DFT results

1. monoclinic La4N2O3 (C2/m, No. 12): EV93 (remark: doubtful) hole effective mass m_h* harmonically averaged over directions 1.406 m0
2. rhombohedral ZrSe2 (R-3m, No. 166), sheet, 4L: r2SCAN+D3(BJ) hole effective mass m_h* harmonically averaged over directions 0.206 m0
3. Al2TeSe4 (I4/m): DFT-LDA hole effective mass m_h* harmonically averaged over directions 0.917 m0
4. In6AlGaSb8 (Amm2): DFT (r2SCAN) (remark: doubtful: the gap is so narrow that the bands may be inverted) hole effective mass m_h* harmonically averaged over directions 0.044 m0
5. trigonal PbZnTe2 (P3m1, No. 156), sheet, 2L: DFT (r2SCAN) hole effective mass m_h* harmonically averaged over directions 0.855 m0
6. triclinic MgGaAlS3Te (P1, No. 1): DFT (PBEsol) hole effective mass m_h* harmonically averaged over directions 1.346 m0, Hill-averaged shear modulus G_H 18.97 GPa, Young's modulus (Voigt–Reuss–Hill average) 48.83 GPa, ω_max(Γ) of the simulation cell 432.1 cm⁻¹, ν (Hill average) 0.287, polycrystalline longitudinal sound velocity 4.339 km/s
7. BaMg2Bi2 (I4/mmm): mBEEF hole effective mass m_h* harmonically averaged over directions 0.125 m0
8. monoclinic NaH2I (P21/m, No. 11): DFT-LDA (remark: doubtful) hole effective mass m_h* harmonically averaged over directions 1.229 m0
9. tetragonal KLiZnTe2 (I-4m2, No. 119): DFT (PBEsol) (remark: doubtful) hole effective mass m_h* harmonically averaged over directions 0.636 m0
10. Cs2SrSn2Se4 (C2/m): PBEsol+D3(BJ) (remark: doubtful) hole effective mass m_h* harmonically averaged over directions 0.581 m0
11. rhombohedral AuAlS2 (R-3m, No. 166): SCAN hole effective mass m_h* harmonically averaged over directions 0.623 m0
12. orthorhombic SiSe (Cmc21, No. 36): r2SCAN+D4 hole effective mass m_h* harmonically averaged over directions 0.996 m0
13. monoclinic Hf3Pt2Se10 (C2/m, No. 12): vdW-DF-C09 hole effective mass m_h* harmonically averaged over directions 0.554 m0
14. rhombohedral ordered Cd0.8Zn0.2S0.2Se0.8 (R3m, No. 160): DFT-LDA hole effective mass m_h* harmonically averaged over directions 0.120 m0
15. rhombohedral CaLaAsSe (R3m, No. 160): DFT-LDA hole effective mass m_h* harmonically averaged over directions 0.569 m0
16. trigonal AlSiO3 (P-31m, No. 162): DFT (PBEsol) hole effective mass m_h* harmonically averaged over directions 0.815 m0, Hill-averaged shear modulus G_H 89.02 GPa, Young's modulus (Voigt–Reuss–Hill average) 224.5 GPa, elastic stiffness c11 358.0 GPa, elastic stiffness c12 95.83 GPa